DFT results

With DFT (r2SCAN), we obtain for TaW4Mo5 (P4/mmm) (remark: doubtful) a density of states within about 0.2 eV of the Fermi level of 0.538 states/eV per atom.
Calculations on NaSr4B3N6 (Im-3m) with hybrid DFT (HSE06) yield a shear modulus (Hill average) of 43.48 GPa, a Young's modulus (Hill average) of 109.8 GPa, an elastic constant C11 of 156.6 GPa, an elastic constant C12 of 37.48 GPa, an elastic constant C44 of 35.15 GPa and a Poisson's ratio (Hill average) of 0.263.